* clean Si(001)-2×1, strained by +3.0% in its plane, neutral N atom on Si's site, 2.51 nm² cell: r²SCAN+rVV10 (remark: a bare dimer is flat rather than buckled in some state; includes a rearrangement of the surface; on this stretched face a flat dimer may be lower; the dopant has lost some of that site's bonds) bond length averaged over all bonds from a second-atomic-layer N atom to the host lattice 1.80 Å